DFT results

With DFT-HSE06, we obtain for RuNi$_3$Al$_4$ (P4/mmm) a C33 of 263.7 GPa, a C44 of 126.1 GPa, a Hill-averaged Poisson ratio of 0.277, a v$_L$ (polycrystal) of 6.915 km/s, a S-wave velocity of the polycrystalline material of 3.843 km/s and a Debye characteristic temperature from elastic data of 554.8 K.